DFT results

r²SCAN gives Ag2Cu3F8 [C2/m] an electron effective mass m$_{e}$* along the b direction of 6.7 m₀ and an electron effective mass at 19° from [101] of 12 m₀.